Crystal  Space group  System  Functional  Remark  Result
Fe1 Pt3 V2 (010)  Cmmm  5.7 Å film  GGA-PBEsol  not the ground state; doubtful  work function Φ 4.96 eV
scheelite-type YVO4  I41/a  Ag substituting for Y, 1 in 4  LDA+U  -  total spin magnetic moment of the cell 2.001 μB; maximum site-projected spin moment 0.595 μB